formula  system  functional  mean basal-plane Born effective charge of Zn (⊥ c) [e]  mean Z*_33 of Zn (3 ∥ c) [e]  mean basal-plane Born effective charge of Mg (⊥ c) [e]  mean Z*_33 of Mg (3 ∥ c) [e]  mean basal-plane Born effective charge of Ga (⊥ c) [e]  mean Z*_33 of Ga (3 ∥ c) [e]
Ga-doped wurtzite Zn0.67Mg0.33O with Ga on 8.33% of cation sites and charge-compensating vacancies on 4.17% of cation sites  zero stress, one Zn26Mg16Ga4O48 special quasirandom structure (SQS)  r2SCAN+rVV10  2.00  2.05  1.90  1.99  2.76  2.80